Calculated properties

trigonal Li$_{2}$SrSe$_{2}$ in P$\bar{3}$m1, #164
functional: HSE06
calculated E$_{gap}$: 3.83 eV

triclinic Yb$_{2}$Pd(BO$_{3}$)$_{2}$ in P$\bar{1}$, #2
functional: r2SCAN
calculated E$_{gap}$: 0.00 eV

monoclinic ordered Cs$_{0.5}$K$_{1.5}$CuP in Pm, #6
functional: HSE06
calculated E$_{gap}$: 1.66 eV

trigonal KNaSeO$_{3}$ in P$\bar{3}$m1, #164
functional: r2SCAN
calculated E$_{gap}$: 4.70 eV

Pt in Im-3m
functional: HSE06
calculated E$_{gap}$: 0.00 eV
observed: Pt (Fm-3m): band gap 0 eV (a metal, no gap)

tetragonal CuAuF$_{4}$ in I4/mcm, #140
functional: HSE06
calculated E$_{gap}$: 0.13 eV

orthorhombic RbCu$_{2}$Br$_{3}$ in Cmcm, #63
functional: HSE06
calculated E$_{gap}$: 3.40 eV

monoclinic Ba$_{2}$Bi$_{2}$O$_{2}$Se$_{3}$ in C2/m, #12
functional: HSE06
calculated E$_{gap}$: 1.88 eV

triclinic Yb$_{2}$Te$_{2}$S$_{2}$O$_{13}$ in P$\bar{1}$, #2
functional: HSE06
calculated E$_{gap}$: 4.30 eV

orthorhombic Mo$_{12}$NiAl$_{3}$ in Pmmm, #47
functional: r2SCAN
calculated E$_{gap}$: 0.00 eV

triclinic MoH$_{2}$Br$_{6}$ in P$\bar{1}$, #2
functional: HSE06
calculated E$_{gap}$: 0.57 eV

tetragonal AgPuSe$_{2}$ in P$\bar{4}$2$_{1}$m, #113
functional: HSE06
calculated E$_{gap}$: 1.63 eV

monoclinic BaYAlTe$_{4}$ in P2$_{1}$/m, #11
functional: HSE06
calculated E$_{gap}$: 1.40 eV

monoclinic K$_{2}$Tl$_{3}$InBr$_{6}$ in C2/m, #12
functional: HSE06
calculated E$_{gap}$: 2.80 eV

orthorhombic Ba$_{5}$Fe$_{4}$S$_{11}$ in Pmn2$_{1}$, #31
functional: HSE06
calculated E$_{gap}$: 2.05 eV

monoclinic V$_{2}$O$_{5}$ in C2/m, #12
functional: GW (G₀W₀@r2SCAN)
calculated E$_{gap}$: 3.15 eV
observed: V2O5 (Pmmn): band gap 2.23 eV